Computed values

We ran GGA-PBEsol on a (11-20) film of Fe6Co (about 10 Å thick ({321} on the underlying cubic axes), with Al for the outermost Fe) and found that its electronic density of states near the Fermi level (within about 0.2 eV) is 0.831 states/eV per atom, its DOS spin polarization near EF is -6.46 % and its largest single-site spin moment (m_max) is 2.469 Bohr magnetons.

When tetragonal Y₂Ge₃N₄O₃ (P4̄2₁m) is calculated with r²SCAN, the mh* (harmonic average over directions) is 1.852 m_e.

We ran r²SCAN on monoclinic Ga₅P₂As₂Sb (C2) and found that its average volume per atom is 22.8 A^3/atom.

We ran r²SCAN on the (010) surface of CoCu4Al5 (C2/m) (6.0 Å film) and found that its mean nearest-neighbor separation is 2.434 angstrom, its slab thickness d between the centres of the outermost atoms is 4.187 angstrom and its shortest interatomic distance d_min is 2.363 angstrom.

When cubic NaCaCoH₆ (F4̄3m) is calculated with HSE06, the computed maximum bandgap in the neighbourhood of the Fermi energy is 4.489 eV and the computed HOMO-LUMO gap is 4.489 eV.

When the (112̄0) surface of trigonal GaPbIO₆ (P312) (film thickness 7.8 Å) is calculated with MACE-MPA-0 (machine-learned potential), the surface energy σ is 0.80 J/m^2.

We ran r2SCAN+rVV10 on a 2D sheet of orthorhombic vanadium(III) oxychloride (Pmmn) (2L) and found that its largest single-site spin moment (m_max) is 1.862 Bohr magnetons.

When a neutral tungsten antisite on the tantalum site (next to 9 Ta and 5 W) in tetragonal Ta₄W₃ (I4/mmm) (35-atom cell, W-rich growth conditions) is calculated with HSE06 (remark: doubtful: it includes the strain energy of another functional's geometry), the formation energy is -0.24 eV.

When monoclinic CoAl₂Si₂ (C2/m) is calculated with r²SCAN, the average volume per atom is 13.9 A^3/atom.

We ran r²SCAN on a neutral chlorine antisite on the gold site in orthorhombic Fr₄AuCl₃ (Cmmm) (32-site supercell) and found that its computed maximum bandgap in the neighbourhood of the Fermi energy is 3.638 eV and its computed HOMO-LUMO gap is 3.638 eV.

We ran r²SCAN on a gold-for-niobium substitution (site 2 of 2) in orthorhombic NbIr (Pmma) (site fraction 1/12) and found that its electronic density of states near the Fermi level (within about 0.4 eV) is 0.719 states/eV per atom.

We ran r2SCANh on Ga substituting for In (site 8 of 8) in In8As5Sb3 (Pm) (1 in 16) and found that its computed HOMO-LUMO gap is 0.000 eV.

When the (0 0 1) surface of orthorhombic LiGdO₂ (Pnma) (film thickness 7.9 Å) is calculated with PBEsol+SOC, the total magnetic moment per atom is 1.74 μB/atom.

We ran PET-OMat-S (machine-learned potential) on the (11-20) surface of ZrInSeS (R3m) (5.4 Å film) and found that its surface energy σ is 0.49 J/m^2.

We ran PET-OMat-S+D3(BJ) (machine-learned potential) on a neutral bismuth antisite on the tellurium site (site 6 of 7) in triclinic Bi₅SbSe₂Te₇ (P1) (30-atom supercell, referenced to the pure elements) and found that its formation energy is 1.19 eV.

When a platinum-for-nickel substitution in tetragonal HfNi₂Si₂ (I4/mmm) (site fraction 1/10) is calculated with SCAN, the electronic density of states near the Fermi level (within about 0.4 eV) is 0.520 states/eV per atom.

We ran PET-OMat-S (machine-learned potential) on hexagonal Sr₆AlSb₂ (P6̄2m) and found that its isotropic shear modulus μ (Hill approximation) is 16.45 GPa, its polycrystalline Young's modulus (Hill) is 41.06 GPa, its C11 is 47.81 GPa, its C12 is 20.88 GPa, its C13 is 16.22 GPa and its C33 is 42.92 GPa.

We ran HSE06 on Ga substituting for Si (3-fold site) in ZrPtSi2 (Cmcm) (1 in 36) and found that its electronic density of states near the Fermi level (within about 0.4 eV) is 0.196 states/eV per atom.

We ran HSE12 on the (11-20) surface of InAl2BAs4 (R3m) (9.8 Å film) (remark: doubtful: it includes the strain energy of another functional's geometry) and found that its surface energy σ is 0.45 J/m^2.

We ran HSE06 on a neutral phosphorus vacancy in monoclinic Mo₄As₃P (Pm) (32-site supercell) and found that its electronic density of states near the Fermi level (within about 0.4 eV) is 0.452 states/eV per atom.

We ran r2SCAN+rVV10 on a 2D sheet of orthorhombic WMoSeTe₃ (Pmn2₁) (2L) (remark: doubtful) and found that its EA is 4.28 eV.

When a gallium-for-manganese substitution in cubic In₂MnZnF₆ (Fm3̄m) (site fraction 1/4) is calculated with r2SCAN+rVV10 (remark: doubtful: the moment doesn't fit the electron count, so bands are partly filled on this k-mesh), the total spin moment per cell is 14.89 Bohr magnetons and the largest single-site spin moment (m_max) is 4.405 Bohr magnetons.

We ran GGA-PBEsol on the (0 1 0) surface of orthorhombic ScSbTe₃ (Pnma) (film thickness 8.4 Å) and found that its EA is 4.31 eV.

We ran GGA-PBEsol on the (0 0 1) surface of orthorhombic La₃Pt₃P₂ (Cmcm) (film thickness 7.7 Å) and found that its computed VBM–CBM gap is 0.00 eV.

When monoclinic Ti₂NiP (P2₁/m) is calculated with r2SCAN+rVV10, the electronic density of states near the Fermi level (within about 0.2 eV) is 0.675 states/eV per atom.

When the (112̄0) surface of rhombohedral Cd₂HgZn₂Se₅ (R3m) (film thickness 4.2 Å) is calculated with GGA-PBEsol, the EA is 3.86 eV.

When tetragonal CdHgZn₂S₄ (I4̄) is calculated with HSE06 (remark: doubtful: it includes the strain energy of another functional's geometry), the ΔE_mix vs. I4̄2d HgZnS₂ and I4̄2d CdZnS₂ is -0.304 meV per atom.

When a platinum-for-gold substitution in orthorhombic Au₂CuSn₃ (Cmcm) (x_Pt = 12.5%) is calculated with r²SCAN, the cell length a is 4.231 angstrom, the b-axis lattice constant is 22.21 angstrom, the c is 5.460 angstrom, the average distance from the dopant site to its 8 nearest neighbors is 2.766 angstrom and the per-atom volume change ΔV/V0 is -1.135 %.

We ran HSE06+D3(BJ) on CdSn3O4 (P21/m) and found that its computed maximum bandgap in the neighbourhood of the Fermi energy is 0.553 eV and its computed HOMO-LUMO gap is 0.553 eV.

When Re substituting for Sn in L12 Ni3Sn (Pm-3m) (1 in 8) is calculated with PBEsol+DMFT, the maximum long-time d-shell magnetic moment in the paramagnetic phase is 0.074 Bohr magnetons and the maximum instantaneous local moment of a d shell is 1.005 Bohr magnetons.

When a niobium-for-yttrium substitution in AlB2-type yttrium diboride (P6/mmm) (site fraction 1/18) is calculated with r2SCAN+SOC, the electronic density of states near the Fermi level (within about 0.4 eV) is 0.283 states/eV per atom.

We ran MACE-MPA-0 (machine-learned potential) on a neutral aluminum vacancy (site 1 of 3) in tetragonal Co₄PtAl₅ (P4/mmm) (40-atom supercell, referenced to the pure elements) and found that its formation energy is 3.19 eV.